| compound | space group | case | theory | average volume per atom [Å^3/atom] |
|---|---|---|---|---|
| SnGe2SiO8 | #47 | +1% uniaxial strain parallel to [010] | MACE-MPA-0+D3(BJ) (machine-learned potential) | 9.9 |